Calculated properties

[HSE06 hybrid DFT] Zr2Zn3(100) (space group P4/mbm, No. 127), 12.9 Å film: work function = 3.23 eV
[r2SCAN+SOC] YRh2Ga2 (space group Cmme, No. 67), Sn incorporated on the Ga sublattice (Sn_Ga) (4-fold site), 1 in 12 (remark: doubtful: it includes the strain energy of another functional's geometry): substitution energy = 0.43 eV